First-principles data

* Fe₂Ni₅Pt₄ [C2/m]: r2SCAN minimum iron–nickel bond distance d_min 2.46 Å, minimum nickel–platinum bond distance d_min 2.54 Å
* C₂₆H₃₀Co₂N₁₆O₆ [P1̄]: r2SCAN+rVV10 minimum carbon–hydrogen bond distance d_min 1.08 Å, shortest N–N distance 1.15 Å, minimum carbon–oxygen bond distance d_min 1.23 Å, minimum carbon–nitrogen bond distance d_min 1.34 Å, shortest C–C distance 1.37 Å, minimum cobalt–oxygen bond distance d_min 2.04 Å
* La₃AuGeSe₇ [P6₃]: r2SCAN+rVV10 minimum germanium–selenium bond distance d_min 2.33 Å, minimum gold–selenium bond distance d_min 2.54 Å, minimum lanthanum–selenium bond distance d_min 3.04 Å
* Cs3Ca2PbF9 [P-3m1]: r2SCAN minimum calcium–fluorine bond distance d_min 2.24 Å, minimum lead–fluorine bond distance d_min 2.43 Å, minimum cesium–fluorine bond distance d_min 3.24 Å